Q: What does r2SCAN+rVV10 give for a full inhibitor layer of acetic acid (bound by AcOH + OH* → C2H3O2* + H2O) on hydroxylated monoclinic ZrO2(-111) facet bearing 4.5 bridging OH groups per square nanometer (surface cell area 1.33 nm², 4.5 molecules nm⁻²)?
A: The average length of the O–Zr bonds anchoring the molecules to the surface is 2.29 Å, the average length of the C–Zr bonds anchoring the molecules to the surface is 2.72 Å, the average Bader charge on each molecule's largest adsorbed fragment is -0.75 e and the supercell dipole moment change from the uninhibited surface, positive when the positive end points to the vacuum is 0.62 e Å.